Calculated properties

At the r2SCAN level, rhombohedral SrNi2Al in R-3m, no. 166 shows a volume of 19.7 Å³/atom.

At the PBEsol+DMFT level, orthorhombic TaTiSi4 in F222, no. 22 shows a calculated band gap of 0.00 eV.

At the HSE06 level, rhombohedral AcGaF6 in R-3m, no. 166 (at 12 GPa) shows a change in volume of -8.718 %.

At the HSE06 level, monoclinic Ba2Ca2Ag3AuBi4 in Cm, no. 8 shows a calculated band gap of 0.00 eV.

At the revTPSS level, tetragonal CaTiCu2Ge in I-4m2, no. 119 shows a density of states within about 0.2 eV of the Fermi level of 0.502 states/eV per atom.

At the HSE06 level, orthorhombic BaCa2O3 in Immm, no. 71 shows a calculated band gap of 4.15 eV.

According to PBEsol+D3(BJ), monoclinic CH5NO2 in Pc, no. 7 (at 3 GPa) has a volume of 7.4 Å³/atom.

According to r2SCAN+D3(BJ)-ATM, triclinic ordered Zn0.5Cd0.5AlCl4 in P1, no. 1 has a volume of 26.4 Å³/atom.

According to HSE12s, orthorhombic calcium oxide in Cmcm, no. 63 (remark: doubtful: it includes the strain energy of another functional's geometry) has an energy relative to the rocksalt structure of 91.99 meV/atom.

According to r2SCAN, tetragonal ScSbSe in I4/mmm, no. 139 (remark: doubtful: the k-mesh, or the interpolation on it, may be too coarse) has a density of states within about 0.2 eV of the Fermi level of 0.055 states/eV per atom.

At the r2SCAN0 level, monoclinic InAlSe3 in C2/m, no. 12 (at 6 GPa) shows a calculated band gap of 1.86 eV.

According to PBE0, ilmenite-type CuVO3 in R-3, no. 148 has a calculated band gap of 2.44 eV.